[r2SCAN+rVV10] Cs2PuBr4Cl2 (C2/m): electron mass (along a) = 18 m_e